Q: What does PBE give for Na2NiCoAs2 in P-4m2, no. 115 (-2.25% (110) biaxial strain)?
A: The strain component in the direction normal to (110) is 1.405 %.

Q: What does r2SCAN give for W3MoO12 in P4/mmm (+1.2% biaxial strain in the (110) plane)?
A: The strain component in the direction normal to (110) is -0.930 %.

Q: What does PBEsol give for BiCuSeO in P4/nmm, no. 129 (-3% (110) biaxial strain)?
A: The strain component in the direction normal to (110) is 2.856 %.

Q: What does PBEsol give for MnFeCo6 in P4/mmm, no. 123 (+0.8% (110) biaxial strain) (remark: doubtful)?
A: The strain component in the direction normal to (110) is -0.409 %.

Q: What does PBEsol give for Na4MgAu in I422, no. 97 (+1.5% (110) biaxial strain)?
A: The strain component in the direction normal to (110) is -0.937 %.

Q: What does PBEsol give for In2GaAl3P6 in P-4m2 (-3% biaxial strain in the (110) plane)?
A: The strain component in the direction normal to (110) is 3.030 %.

Task: estimate the PBE result for GaSc4Al2N7 in I4mm, no. 107 (+2.25% (110) biaxial strain).
Answer: strain component in the direction normal to (110) -1.460 %

Q: What does PBE give for tetragonal PbTiO3 (-3.6% (110) biaxial strain)?
A: The strain component in the direction normal to (110) is 1.729 %.

Task: estimate the PBE result for FePd6Au in P4/mmm, no. 123 (+1% (110) biaxial strain).
Answer: strain component in the direction normal to (110) -0.859 %

Q: What does PBEsol give for Ti5C2N3 in I4/mmm, no. 139 (+1% (110) biaxial strain)?
A: The strain component in the direction normal to (110) is -0.410 %.

Q: What does PBE give for Sc5In2N7 in I4/mmm, no. 139 (+1% (110) biaxial strain)?
A: The strain component in the direction normal to (110) is -0.663 %.

Task: estimate the PBE result for La3Si2 in P4/mbm, no. 127 (-1.5% (110) biaxial strain).
Answer: strain component in the direction normal to (110) 1.613 %